First-principles data

Calculations on the H-elimination step cyclo[CCCH2CH2CCH(O)CH2CH2]* → cyclo[CCCH2CH2CH(O)CCH2CH]* + H* on an Ir(100) slab with harmonic transition-state theory on r²SCAN+rVV10//rev-vdW-DF2 (remark: the same calculation in rev-vdW-DF2 missed its lab check on barriers) yield a base-10 logarithm of the forward reaction rate constant in s⁻¹ at 200 °C of 7.9, a base-10 logarithm of the forward reaction rate constant in s⁻¹ at 300 °C of 8.8, a base-10 logarithm of the forward reaction rate constant in s⁻¹ at 400 °C of 9.5 and a base-10 logarithm of the per-site reverse rate constant in s⁻¹ at 300 °C and unit coverages of 4.7. With harmonic transition-state theory on RPBE//rev-vdW-DF2, we obtain for RuO4* → RuO3* + O* on CsCl-type RuSi(110), Ru/Si termination, 4.1 N(CH3)2 per nm² precoverage (0.97 nm² surface supercell) (remark: the surface itself rearranges; the layer rearranges into a higher form than its reference, and a lower one may exist; an adsorbed state may be short-lived; only an estimate, as no saddle converged; may be too fast, as any rise to the separated fragments isn't counted) a base-10 logarithm of the forward reaction rate constant in s⁻¹ at 200 °C of 0.9, a base-10 logarithm of the forward reaction rate constant in s⁻¹ at 300 °C of 3.1 and a base-10 logarithm of the forward reaction rate constant in s⁻¹ at 400 °C of 4.6. Calculations on the reaction HCOOH* → HCO* + OH* on Rh(111) precovered with 1.9 (MeCp) per nm² (1.57 nm² cell) with harmonic transition-state theory on RPBE//rev-vdW-DF2 (remark: the reactant is unbound in this method, so this means little) yield a base-10 logarithm of the forward reaction rate constant in s⁻¹ at 200 °C of 6.3, a base-10 logarithm of the forward reaction rate constant in s⁻¹ at 300 °C of 7.3 and a base-10 logarithm of the forward reaction rate constant in s⁻¹ at 400 °C of 8.0. With harmonic transition-state theory on r²SCAN+rVV10//rev-vdW-DF2, we obtain for *SiI2OCH3 decomposition to *CH3O + *SiI2 over the Si-terminated (021) facet of ZrSi2 (lattice constants c < a < b) (remark: the same calculation in rev-vdW-DF2 missed its lab check on barriers; a lower path, on which other bonds change too, may exist) a base-10 logarithm of the forward reaction rate constant in s⁻¹ at 200 °C of 1.8, a base-10 logarithm of the forward reaction rate constant in s⁻¹ at 300 °C of 3.7, a base-10 logarithm of the forward reaction rate constant in s⁻¹ at 400 °C of 5.1 and a base-10 logarithm of the per-site reverse rate constant in s⁻¹ at 300 °C and unit coverages of 0.4. Calculations on the reaction HCHO* → HCO* + H* on Mo(110) precovered with 2.7 CH2CHCH2 per nm² (1.12 nm² cell) with harmonic transition-state theory on rev-vdW-DF2 (remark: this method missed its lab check on clean surfaces' barriers) yield a base-10 logarithm of the forward reaction rate constant in s⁻¹ at 200 °C of 9.3, a base-10 logarithm of the forward reaction rate constant in s⁻¹ at 300 °C of 10.0, a base-10 logarithm of the forward reaction rate constant in s⁻¹ at 400 °C of 10.5 and a base-10 logarithm of the per-site reverse rate constant in s⁻¹ at 300 °C and unit coverages of 3.5. Calculations on H2O(ads) → OH(ads) + H(ads) on Ru(0001) at a CH2CHCHCH2 precoverage of 2.0 nm⁻² (1.02 nm² surface supercell) with harmonic transition-state theory on r²SCAN+rVV10//rev-vdW-DF2 (remark: the same calculation in rev-vdW-DF2 missed its lab check on clean surfaces' barriers) yield a base-10 logarithm of the forward reaction rate constant in s⁻¹ at 200 °C of 7.5, a base-10 logarithm of the forward reaction rate constant in s⁻¹ at 300 °C of 8.4, a base-10 logarithm of the forward reaction rate constant in s⁻¹ at 400 °C of 9.0 and a base-10 logarithm of the per-site reverse rate constant in s⁻¹ at 300 °C and unit coverages of 2.1. Calculations on the bond-breaking step CHCHCH* → C2H2* + CH* on η2-CuAl(001) (b < c < a) terminated in Al/Cu with harmonic transition-state theory on optB88-vdW//rev-vdW-DF2 (remark: the same calculation in rev-vdW-DF2 missed its lab check on barriers; the surface itself rearranges) yield a base-10 logarithm of the forward reaction rate constant in s⁻¹ at 200 °C of -9.2, a base-10 logarithm of the forward reaction rate constant in s⁻¹ at 300 °C of -5.3, a base-10 logarithm of the forward reaction rate constant in s⁻¹ at 400 °C of -2.6 and a base-10 logarithm of the per-site reverse rate constant in s⁻¹ at 300 °C and unit coverages of -1.6. Calculations on MoBr4* → MoBr3* + Br* on the Si-terminated Mo5Si3(110) surface with harmonic transition-state theory on r²SCAN+rVV10//rev-vdW-DF2 (remark: the same calculation in rev-vdW-DF2 missed its lab check on barriers; it probably has a faster way to split; no saddle was found on the path) yield a base-10 logarithm of the forward reaction rate constant in s⁻¹ at 200 °C of 9.9, a base-10 logarithm of the forward reaction rate constant in s⁻¹ at 300 °C of 10.5, a base-10 logarithm of the forward reaction rate constant in s⁻¹ at 400 °C of 10.9, a base-10 logarithm of the per-site reverse rate constant in s⁻¹ at 300 °C and unit coverages of -9.2 and a base-10 logarithm of the reactive sticking coefficient at 300 °C of 0.0.